With HISS, we obtain for the (010) surface of CdZnS2 (Pmc21) (6.9 Å film) an ionization energy of 6.86 eV.